First-principles data

compound  system  method  remark  energy of the heaped or upright form less the flat-lying form [eV]
5-atom W nucleus on a Ta(110) substrate  no chemical reaction with the support  DFT (PBEsol)  the same calculation in r2SCAN+rVV10 missed its lab check  1.43
6-atom Mo cluster on the bare TiN(100) surface  no chemical reaction with the support  RPBE  the same calculation in r2SCAN+rVV10 missed its lab check  -0.21
3-atom Cu cluster on bare bixbyite In2O3(111)  no chemical reaction with the support  r2SCAN+rVV10  this method missed its lab check  0.28
supported Ru_3 cluster on 1L HfS2 (1T polytype)  no chemical reaction with the support  r2SCAN+rVV10  this method missed its lab check; a much lower form may have been missed; rests on an intact structure that is metastable against reacting with the surface; the heaped form may be barely stable, or a saddle  4.65
adsorbed antimony cluster of 5 atoms on clean distorted cubic TaN(100)  no chemical reaction with the support  RPBE  the same calculation in r2SCAN+rVV10 missed its lab check; a larger cell may hold a lower, longer shape; a soft, vacancy-free slab, unlike the real crystal  0.69
a 3-atom Pt cluster on bare TaC(100)  unreacted with the surface  r2SCAN+rVV10  this method missed its lab check  0.52
Rh_4 adsorbed on pristine rutile TiO2(110)  no chemical reaction with the support  r2SCAN+rVV10  this method missed its lab check; depends on the slab's thickness  0.17
Ru_4 cluster supported on a MoSe2 monolayer  no chemical reaction with the support  r2SCAN+rVV10  this method missed its lab check; the flat form isn't level  -0.95